Calculated properties

RuO$_3$ (ruthenium(VI) oxide) in P6$_3$22
functional: r²SCAN
bulk modulus: 176 GPa

LiTaTeO$_6$ (02$\bar{2}$1) in R3
functional: r²SCAN
surface energy: 1.38 J/m²

LaSbO$_4$ (lanthanum orthoantimonate) in P2$_1$/c, (11$\bar{2}$)-oriented surface
functional: r2SCAN+rVV10
ionization potential: 6.74 eV

V$_8$Cr in I4/mmm
functional: r²SCAN
shear modulus: 41 GPa
Young's modulus: 112 GPa

Y2MgGa2 in P4/mbm
functional: r²SCAN
density: 4.86 g/cm³
energy above competing phases: 18 meV/atom
cohesive energy: 3.76 eV/atom
states at Fermi level: 0.58 per eV per atom

Li$_3$Ga(BO$_3$)$_2$ in P$\bar{1}$
functional: r²SCAN
shear modulus: 41 GPa
Young's modulus: 103 GPa

K$_2$Ca$_2$Si$_2$O$_7$ in P6$_3$/mcm
functional: r²SCAN
density: 2.76 g/cm³
energy above competing phases: 61 meV/atom
cohesive energy: 5.60 eV/atom

Co4In3Sn in R-3m
functional: r²SCAN
energy of formation: 0.18 eV per atom